| Crystal | Space group | System | Functional | Remark | Result |
|---|---|---|---|---|---|
| P21/c Hf0.5Zr0.5O2 co-doped with 6.25% Y on the cation sublattice and 3.12% H on the anion sublattice | - | cell and ions relaxed to zero stress, single Hf15Zr15Y2O62H2 SQS cell | PBEsol | not checked against measurements | smallest pseudocubic lattice constant 5.134 Å; intermediate pseudocubic lattice parameter 5.193 Å; longest pseudocubic lattice parameter 5.304 Å |
| lone P adatom on an octahedrally coordinated (1T) PtSe2 monolayer | - | - | HSE06+D3(BJ)//r²SCAN+rVV10 | not checked against measurements; the adatom is metastable, as it's lower once it enters or rearranges the surface | adsorption energy referenced to the isolated gas-phase atom (negative if bound) -2.034 eV |
| HCOOH(ads) → HCOO(ads) + H(ads) on Mo(110) at a CH2CHCH2 precoverage of 2.7 nm⁻² | - | slab cell with a surface area of 1.12 nm² | RPBE//rev-vdW-DF2 | not checked against measurements | ΔrE for separately adsorbed species -1.22 eV |
| solid Hf(C12H28N2Si2)2 (C12H28N2Si2 has SMILES C[Si](C)(C)[N-]C1CCCCC1[N-][Si](C)(C)C) | - | hypothetical molecular crystal, packing as in the Zr analogue, space group P31, 3 formula units per primitive cell | PBE0-D4//rev-vdW-DF2 | the same calculation in rev-vdW-DF2 missed its lab check on differences between like compounds | static sublimation energy without vibrational contributions 124.5 kJ/mol; enthalpy of sublimation at 298 K, estimated as the static sublimation energy minus 2RT 119.5 kJ/mol; D4 dispersion correction to the static sublimation energy 150.4 kJ/mol |
| hexagonal La2O3 | P-3m1 | Hf on La's site next to Hf on La's site, charge +1, spin 1/2, about C1 symmetry, nucleus: O with 1 Hf at 2.02 Å and 3 La at 2.46 to 2.72 Å, part of the defect, 2.02 Å from the atom with the most spin | DD-PBE0 on HSE06 geometries | this charge is never the stable one | ¹⁷O isotropic hyperfine coupling constant -9.27 MHz; ¹⁷O anisotropic hfi parameter (A∥ − a)/2 -1.07 MHz; e²qQ/h for ¹⁷O 0.92 MHz; Voronoi spin population of the atom 0.009 electrons |
| Si(110) surface with each outermost Si atom capped by one H atom | - | Ru atom (bonded to 4 O) of intact adsorbed RuO4, θ = 0.80 nm⁻² | r²SCAN ΔSCF on r²SCAN+rVV10 geometries | its lab check passed, but had no case like this; its calibration, in a metal, may not carry over; at best metastable, as a reacted form is lower; a bond of the surface opens; less sure, as electrons probably drifted into a level that the hole pulls down; functionals disagree widely; less sure for a transition metal in a compound | EB(Ru 3d5/2) (adsorbate-free surface E_vac = 0, calibrated to one experimental line) 288.77 eV |
| Ge(100)-(2×1), with one H on each dimer atom | - | C atom (in C6H14N; bonded to 3 H and C; one of 4 alike) of the adsorbed product of the step Ge-H* + SiH3(NiPr2) → Ge-NiPr2* + SiH4, coverage 0.78 per nm² | r²SCAN ΔSCF on r²SCAN+rVV10 geometries | not checked against measurements; the product may have lower forms | C 1s binding energy shift relative to C bonded to 3 H and C in gas-phase SiH3(NiPr2) -1.23 eV; initial-state C 1s binding energy shift with respect to C bound to 3 H and another C in gaseous SiH3(NiPr2) 0.24 eV; core-hole screening contribution to the C 1s binding energy shift with respect to C bound to 3 H and another C in gaseous SiH3(NiPr2) -1.47 eV |
| oxidation of the Si-Si bond of Si(OH)2-Si by H2O2 with HF in water, on an edge of a ten-atom silicon cage capped with H as on a (100) face (cluster model) | - | stepwise oxidation mechanism, with 3 additional explicit waters, etchant as a preformed complex at 1 M | PBE0-D3(BJ)/SMD//B3LYP-D4 | this method missed its lab check | G(reactant complex) − G(separated reactants) at 25 °C 3.7 kJ/mol; Gibbs free energy of the intermediate (adduct) relative to the separated reactants at 25 °C 65.2 kJ/mol; relative free energy ΔG of transition state 2 (2 H transfers accompanying Si–O formation and rupture of Si–Si and O–O) at 25 °C with the separated reactants taken as zero 71.7 kJ/mol; product-complex free energy at 25 °C, referenced to the free reactants -490.0 kJ/mol |
| zircon-type HfSiO4 | - | substitutional F impurity at the O site complexed with a substitutional B impurity at the Si site, charge -1, spin 1/2, about Cs symmetry, nucleus: O with 1 Si at 1.65 Å and 2 Hf at 2.08 to 2.25 Å, 2.85 Å from the atom with the most spin, mean of 2 alike | r²SCAN on HSE06 geometries | this charge is never the stable one | e²qQ/h for ¹⁷O 2.79 MHz; Voronoi spin population of the atom 0.051 electrons |
| amorphous Ga-Zn oxide (Ga:Zn = 1:2) | - | O atom (bonded to 1 Ga and 2 Zn at 1.82 to 1.99 Å), defect-free, quenched sample 6 | HSE06 on r²SCAN geometries | such values missed their lab check; a learned potential made the glass | ¹⁷O quadrupole coupling C_Q (eQV_zz/h) 4.52 MHz |
| rutile GeO2 | P42/mnm | Ge-site vacancy complexed with a substitutional Ta impurity at the Ge site, lowest-energy state along the hop path | HSE06 | not checked against measurements | lowest principal value of the defect elastic dipole, q = -3, Fermi energy at the valence-band maximum (expansion positive) 13.3 eV; middle of the three eigenvalues of the elastic dipole P, charge state q = -3, Fermi level pinned at the VBM, P > 0 for expansion 23.8 eV; largest principal value of the elastic dipole tensor in charge state -3 with the Fermi level at the VBM (positive for lattice expansion) 26.4 eV |
| amorphous In-Ga-Zn oxide (In:Ga:Zn = 1:4:1) | - | O atom (bonded to 3 Ga and 1 Zn; to 3 Ga without the defect; 3.18 Å from the defect) at an O vacancy holding one H (charge +1; as H on metal; the missing O was bonded to 1 In, 1 Ga and 1 Zn; nearest metals Ga at 1.9 Å, In at 2.1 Å, Zn at 2.2 Å, Ga at 3.5 Å and Zn at 3.6 Å) | LAK on r²SCAN geometries | such values missed their lab check; a learned potential made the glass; the sign means little, as η is near 1 | ¹⁷O quadrupole coupling C_Q (eQV_zz/h) -1.91 MHz |
| CuInP2S6-type monolayer of CuBiP2S6 in its polar form | - | the polar form is taken with its dipole pointing up, in an applied vertical field D/ε0, positive upward, atoms held fixed, steps are vacuum above minus below, without the applied field's own drop | r²SCAN+rVV10 | not checked against measurements | ΔV at D/ε0 = -2 V/nm -761.3 mV; ΔV at D/ε0 = -1 V/nm -240.1 mV; ΔV at D/ε0 = -0.4 V/nm 72.5 mV; ΔV at D/ε0 = 0 V/nm 281.0 mV; ΔV at D/ε0 = 0.4 V/nm 489.4 mV; ΔV at D/ε0 = 1 V/nm 802.1 mV |
| gas-phase fragmentation of AlCl(NiPr2) into separated NiPr2⁺ (isomerized) and AlCl⁻ ions by inelastic electron scattering | - | - | CCSD(T)//ωB97X-D3(BJ) | not checked against measurements | minimum energy thermochemically required for the reaction at 0 K 6.40 eV |
| HCl-modified a-InGaZnO4 (3.4 HCl per nm² added to the bare surface) | - | recoil ejection of Cl from the surface, outward normal impulse on the chlorine atom, bound to 1 surface indium atom and recessed 0.01 Å from the highest atom, 1.16 nm² simulation cell at 0 K | r²SCAN molecular dynamics | not checked against measurements; a learned potential made the glass | outward kinetic energy of escaped chlorine (estimated, 5.969 eV recoil) 1.40 eV |
| PtAl2 | Fm-3m | off-center C on the Al site | RPBE | not checked against measurements; a lower pair with a displaced host atom isn't counted; only metastable, as the same atoms are lower as a pair | defect formation energy relative to the lowest-energy C site at the Pt-rich limit where a native defect becomes spontaneous 1.77 eV |
| Al(N(CH3)2)2(dmap) adsorbed on Al/Cu-terminated η2-CuAl(001) (axes b < c < a) | - | dmap: 1-dimethylamino-2-propoxide | rev-vdW-DF2 | - | shortest Al–Cu bond length between adsorbate and surface 2.48 Å; nearest-neighbour distance from adsorbate Al to surface Al 2.74 Å; shortest O–Al bond length between adsorbate and surface 1.94 Å; shortest N–Al bond length between adsorbate and surface 2.08 Å; longest C-C bond length in the adsorbate 1.54 Å; aluminum–oxygen bond length in the adsorbate 1.83 Å |
| Si3N4 on polar GaN surfaces | - | Si atom (bonded to 4 N at 1.70 to 1.80 Å; 1.8 Å from the defect's centre; 2.6 Å into the amorphous Si3N4 from the interface at the Ga face (0001) of GaN) at an N dangling bond (backed by two Si) (charge -1; 3.2 Å into the amorphous Si3N4 from the interface at the Ga face (0001) of GaN) in a stack | r²SCAN ΔSCF on HSE06 geometries | atoms' shifts narrowly missed their lab check; one small model of the interface; the defect has rebonded away from its first site; the frozen core made Si's shifts 12% too large in test molecules | defect-induced shift in the Si 2p binding energy of the same atom -0.80 eV |
| amorphous Ga-Zn mixed oxide with a molar Ga-to-Zn ratio of 1:1 | - | Ga atom (bonded to 4 O; 3.98 Å from the defect) at interstitial H (charge +1; as a hydroxyl; nearest metals Zn at 2.4 Å, Ga at 2.4 Å, Zn at 2.4 Å, Ga at 2.6 Å and Zn at 3.0 Å) | LAK on r²SCAN geometries | such values missed their lab check; a learned potential made the glass | C_Q(⁷¹Ga) -18.4 MHz |
| ferroelectric orthorhombic HfO2 | - | H interstitial complexed with a substitutional La impurity at the Hf site, charge +1, spin 1/2, about C1 symmetry, nucleus: Hf with 7 O at 2.02 to 2.29 Å, 2.09 Å from the atom with the most spin | r²SCAN on HSE06 geometries | a lower, rearranged state exists; the electron may be partly the host's own | Voronoi spin population of the atom -0.010 electrons |
| interfacial Cu replacing Sc in the CSL-matched Al3Sc(111)/AlN(000-1) interface with N-terminated wurtzite AlN | - | solute on an Sc site 3.5 Å from the interface, one per 1.16 nm², 4:13 cell match, 13.9° rotation, AlN strain 3.2% and 3.2% | r2SCAN | not checked against measurements; an idealized interface, with no sites tried inside the AlN; the solute relaxes over 1 Å off that site | solute binding energy relative to a substitutional site in bulk Al3Sc, negative if bound -0.50 eV |
| zinc-blende InSb | F-43m | Ag on In's site | r²SCAN+rVV10 | - | shortest Ag–Sb bond length, q = 0 2.68 Å; off-center distance of the Ag dopant, charge state 0 0.08 Å; shortest Ag–Sb bond length, q = -1 2.68 Å; off-center distance of the Ag dopant, charge state -1 0.05 Å; shortest Ag–Sb bond length, q = -2 2.68 Å; off-center distance of the Ag dopant, charge state -2 0.04 Å |
| OH-terminated α-cristobalite SiO2(101) with 4.9 single Si-OH groups per nm² | - | band of the antisymmetric Al-O stretch of OH bonded to Al (mixed with the bend of OH bonded to Si; one mode per cell) at the reacting site before the step Al-O-H* + Hf(NMe2)4 → Al-O-Hf(NMe2)3* + HNMe2 (earlier: AlMe3 monomer binds at O-H and loses Me as CH4, then H2O replaces the grafted group's Me with OH, releasing CH4 (twice)), 1.6 nm² per periodic cell | r²SCAN+rVV10 | not checked against measurements | IIR per cell (E ⊥ surface) 27 km/mol |
| Ta(110) surface, no adsorbates or surface termination groups | - | reaction NMe2* + H* → HNMe2 (ligand's removal by adsorbed hydrogen; following HNMe2 → NMe2* + H*), in-plane supercell area 1.23 nm² | r²SCAN+rVV10 | - | QTAIM (Bader) charge of the reacting N atom at the transition state -1.14 e; QTAIM (Bader) charge of the reacting H atom at the transition state -0.10 e |
| hydrogen interstitial (H_i) in the vicinity of the SiO2–4H-SiC(1-100) interface | - | 1.8 Å deep in the amorphous SiO2 measured from interface #2, number of O bonds 1 for charge +1 e and 1 for charge -1 e | HSE06 | one site in one model; involves a charge that breaks a bond of the interface's own; the H stays a proton, with its electrons on the stack's own atoms; this method missed its lab check; includes rebonding | configuration coordinate displacement ΔQ for the +1/0 transition 7.5 amu^½ Å |
| V_O near an interface of HfO2/SiO2/Si(110) | - | 0.1 Å into the amorphous HfO2 from interface 2, the first interface of SiO2 with HfO2, at a site bonded to 2 Hf + 1 Si | HISS | one site in one model; a nearby site is lower; a lower state of another sort isn't counted; a lower structure may be missing; the same calculation in HSE06 missed its lab check | ε(+2/+1) − E_VBM, Si 0.53 eV |
| amorphous In-Ga-Zn-O (In:Ga:Zn = 3:2:1) | - | Ga atom (bonded to 5 O; 3.20 Å from the defect) at interstitial H (charge -1; as H on metal; nearest metals In at 1.9 Å, In at 2.2 Å, In at 2.7 Å, In at 2.8 Å and Ga at 2.9 Å) | r2SCAN | such values missed their lab check; a learned potential made the glass; usually not the lowest form at this charge | C_Q(⁷¹Ga) 15.3 MHz; quadrupolar asymmetry parameter ηQ 0.27 |
| reaction Al(C2H5)3* → Al(C2H5)2* + C2H5* on Al/Ir-terminated IrAl(110) precovered with 6.8 Cl per nm² | - | slab cell with a surface area of 1.02 nm² | r²SCAN+rVV10//rev-vdW-DF2 | the same calculation in rev-vdW-DF2 missed its lab check on clean surfaces' barriers; an adsorbed state may be short-lived; it may split as it lands; the saddle is mainly another motion than the bond's breaking | energy barrier for the surface reaction from the adsorbed initial state 0.39 eV |
| surface step Ir(CH2CHCH2)* → Ir* + CH2CHCH2* on the Si-terminated (011) facet of IrSi (axis convention b < a < c) at 15.3 Si/nm² precoverage | - | slab cell with a surface area of 1.57 nm² | rev-vdW-DF2 | this method puts whole depositions too far uphill; the surface itself rearranges; an adsorbed state may be short-lived; the layer is metastable | ΔrE for separately adsorbed species 0.37 eV |
| clean InSb(110) | - | neutral Bi atom on Sb's site, 1.80 nm² cell | rev-vdW-DF2//r²SCAN+rVV10 | r2SCAN+rVV10 missed its lab check | ΔE_seg from layer 6 to the surface layer, negative when the atom prefers the surface layer -0.25 eV; segregation energy from the sixth atomic layer to the second atomic layer, negative if favourable -0.03 eV; E_seg(6→3), negative = favourable -0.03 eV; segregation energy from layer 6 to layer 4, negative if favorable -0.01 eV |
| amorphous Ta2O5 with 4.7 OH per nm² | - | reaction O-TiCl3* + H2O → O-TiCl2(OH)* + HCl (co-reactant's ligand exchange; following O-H* + TiCl4 → O-TiCl3* + HCl; the grafted Ti is bonded to two O and one OH of the surface), 1.27 nm² cell | rev-vdW-DF2//r²SCAN+rVV10 | not checked against measurements; one patch of a glass that a learned potential made | adsorption energy prior to reaction (negative values indicate binding) -0.82 eV; E_rxn (non-interacting reactants to non-interacting products) 0.22 eV; reaction energy ΔE at the best site sampled, with reactants and products at infinite separation 0.03 eV; E(adsorbed products before desorption) − E(separated reactants) -0.23 eV; volatile by-product desorption energy 0.45 eV |
| ring scission of cyclo[C(CH)CCCHCH]* giving the open chain CHC(C)CHCHC* on Al-terminated Ni2Al3(10-11) | - | - | harmonic transition-state theory on r²SCAN+rVV10//rev-vdW-DF2 | the same calculation in rev-vdW-DF2 missed its lab check on barriers; the saddle has no imaginary mode on a rigid slab; the barrier may be too low, as DFT didn't follow the whole path | 200 °C forward rate constant, log10(k/s⁻¹) 0.0; 300 °C forward rate constant, log10(k/s⁻¹) 2.3; 400 °C forward rate constant, log10(k/s⁻¹) 3.9; log10 of the reverse rate constant in s⁻¹ at 300 °C 4.1 |